Calculated properties

r²SCAN gives the crystalline ReRu–a-HfO2 interface, with 7 O/nm² at the interface (remark: a learned potential made the glass) a workfunction of the detached gate metal of 5.931 eV and a rigid work of separation of 1.414 J m-2. r²SCAN predicts that the crystalline W–a-ZrO2 interface, with 2 O/nm² at the interface (remark: a learned potential made the glass) has a workfunction of the detached gate metal of 5.009 eV and a rigid work of separation of 3.995 J m-2. r²SCAN gives the crystalline W3HfN4–a-ZrO2 interface, with 7 O/nm² at the interface (remark: a learned potential made the glass) a workfunction of the detached gate metal of 5.914 eV. r²SCAN gives crystalline WC on amorphous HfSiO4 with 2 O/nm² between them (remark: a learned potential made the glass) a workfunction of the detached gate metal of 5.070 eV and a rigid work of separation of 1.409 J m-2. r²SCAN gives crystalline HfNb on amorphous ZrO2 (remark: a learned potential made the glass) a workfunction of the detached gate metal of 4.179 eV and a rigid work of separation of 4.508 J m-2. r²SCAN gives the crystalline Nb3MoC4–a-HfO2 interface, with 4.5 O/nm² at the interface (remark: a learned potential made the glass) a workfunction of the detached gate metal of 5.138 eV. r²SCAN gives the largely disordered Mg–a-Al2O3 interface, with 2 O/nm² at the interface (remark: a learned potential made the glass) a workfunction of the detached gate metal of 3.725 eV and a rigid work of separation of 2.739 J m-2. r²SCAN predicts that the crystalline V3WN4–a-HfSiO4 interface, with 2 O/nm² at the interface (remark: a learned potential made the glass) has a workfunction of the detached gate metal of 4.689 eV and a rigid work of separation of 1.902 J m-2. r²SCAN predicts that the Al3Ag–a-HfO2 interface (remark: a learned potential made the glass) has a workfunction of the detached gate metal of 4.187 eV and a rigid work of separation of 1.990 J m-2. r²SCAN predicts that the Mo3Co–a-HfO2 interface (remark: a learned potential made the glass) has a workfunction of the detached gate metal of 4.121 eV and a rigid work of separation of 2.684 J m-2. r²SCAN predicts that the La3Ti–a-HfSiO4 interface (remark: a learned potential made the glass) has a workfunction of the detached gate metal of 2.659 eV. r²SCAN predicts that largely disordered Ni3Hf on amorphous HfSiO4 with 7 O/nm² between them (remark: a learned potential made the glass) has a workfunction of the detached gate metal of 4.222 eV. r²SCAN predicts that PdW on amorphous Al2O3 (remark: a learned potential made the glass) has a workfunction of the detached gate metal of 4.393 eV and a rigid work of separation of 1.193 J m-2. r²SCAN gives the crystalline Ti3TaC4–a-HfSiO4 interface, with 2 O/nm² at the interface (remark: a learned potential made the glass) a workfunction of the detached gate metal of 4.585 eV and a rigid work of separation of 2.138 J m-2. r²SCAN predicts that the crystalline Cr3Zr–a-HfO2 interface, with 7 O/nm² at the interface (remark: a learned potential made the glass) has a workfunction of the detached gate metal of 3.755 eV and a rigid work of separation of 3.084 J m-2. r²SCAN predicts that the largely disordered Hf3Ba–a-Al2O3 interface (remark: a learned potential made the glass) has a workfunction of the detached gate metal of 2.500 eV and a rigid work of separation of 3.843 J m-2. r²SCAN predicts that the crystalline PtTa–a-ZrO2 interface, with 7 O/nm² at the interface (remark: a learned potential made the glass) has a workfunction of the detached gate metal of 5.826 eV and a rigid work of separation of 3.748 J m-2. r²SCAN gives the crystalline MoWN2–a-HfSiO4 interface (remark: a learned potential made the glass) a workfunction of the detached gate metal of 4.975 eV and a rigid work of separation of 1.442 J m-2. r²SCAN predicts that the Ir3Zr–a-ZrO2 interface (remark: a learned potential made the glass) has a workfunction of the detached gate metal of 3.841 eV and a rigid work of separation of 3.227 J m-2. r²SCAN gives the crystalline Ir–a-Al2O3 interface, with 4.5 O/nm² at the interface (remark: a learned potential made the glass) a workfunction of the detached gate metal of 6.179 eV and a rigid work of separation of 1.564 J m-2. r²SCAN gives crystalline MoNbC2 on amorphous Al2O3 with 4.5 O/nm² between them (remark: a learned potential made the glass) a workfunction of the detached gate metal of 5.158 eV. r²SCAN gives the HfY–a-ZrO2 interface (remark: a learned potential made the glass) a workfunction of the detached gate metal of 3.159 eV and a rigid work of separation of 4.395 J m-2. r²SCAN gives the crystalline Ti3W–a-HfO2 interface, with 2 O/nm² at the interface (remark: a learned potential made the glass) a workfunction of the detached gate metal of 4.176 eV and a rigid work of separation of 3.986 J m-2. r²SCAN predicts that the crystalline Tc3Re–a-HfSiO4 interface, with 7 O/nm² at the interface (remark: a learned potential made the glass) has a workfunction of the detached gate metal of 5.716 eV and a rigid work of separation of 1.068 J m-2. r²SCAN gives Ta3V on amorphous ZrO2 (remark: a learned potential made the glass) a workfunction of the detached gate metal of 4.078 eV and a rigid work of separation of 3.597 J m-2. r²SCAN predicts that the Ti3Ca–a-HfO2 interface (remark: a learned potential made the glass) has a workfunction of the detached gate metal of 2.990 eV and a rigid work of separation of 3.495 J m-2. r²SCAN gives the crystalline TaAlC2–a-ZrO2 interface (remark: a learned potential made the glass) a workfunction of the detached gate metal of 4.227 eV and a rigid work of separation of 2.190 J m-2. r²SCAN gives the largely disordered La3Ru–a-HfSiO4 interface, with 7 O/nm² at the interface (remark: a learned potential made the glass) a workfunction of the detached gate metal of 2.598 eV. r²SCAN predicts that the largely disordered AlPb–a-HfSiO4 interface (remark: a learned potential made the glass) has a workfunction of the detached gate metal of 3.943 eV and a rigid work of separation of 0.785 J m-2. r²SCAN predicts that Mn3Hf on amorphous HfO2 (remark: a learned potential made the glass) has a workfunction of the detached gate metal of 3.678 eV and a rigid work of separation of 3.643 J m-2. r²SCAN predicts that LuNi on amorphous HfO2 (remark: a learned potential made the glass) has a workfunction of the detached gate metal of 3.129 eV and a rigid work of separation of 3.548 J m-2. r²SCAN gives the crystalline Ti3HfC4–a-HfO2 interface, with 4.5 O/nm² at the interface (remark: a learned potential made the glass) a workfunction of the detached gate metal of 4.961 eV.